crystal; space group; system; method; remark; highest transition-state energy, with the substitutional dopant as the zero of energy [eV]
tantalum (Ta); No. 136; Mn hopping between interstitial positions; DFT (r2SCAN); this method missed its lab check; 3.45